Simulation summary

| crystal | case | method | remark | result |
|---|---|---|---|---|
| slab model of the orthorhombic Pca21 HfO2 (111) surface (free-standing, 5 cation layers) | polar axis: c, adsorbed H2O: 5 per face, cell area: 45 Å² | PBEsol on r2SCAN+rVV10 geometries | the same calculation in r2SCAN+rVV10 missed its lab check; includes the effect of the field from its faces' net charge | reaction energy per H2O taken up by the bare film (negative if exothermic) -1.074 eV |
| a free-standing (001) film of 12 cation layers cut from polar orthorhombic (Pca21) ZrO2 | polar axis c, with 2 H2O taken up on each face and 1 × (H⁺ taken off on the positive face and H⁺ added on the negative face) per 27 Å² cell | r2SCAN on r2SCAN+rVV10 geometries | not checked against measurements; rough, as the bare film leaves this phase | energy change per cell on H2O uptake, relative to the bare film (negative if favourable) -6.525 eV |
| slab model of the orthorhombic Pca21 Hf0.5Zr0.5O2 (001) surface (free-standing, 2 cation layers) | polar c axis, alternating Hf and Zr planes, 2 O per 26 Å² cell on each surface replaced by 2 F apiece, surfaces labeled by the as-cut polarization | r2SCAN+rVV10 | not checked against measurements; the film left that phase as it relaxed, and what it became depends on the search; rough, as the bare film leaves this phase | reaction energy relative to the bare film per O replaced by 2 F, consuming HF and releasing H2O (negative if favorable) -2.544 eV |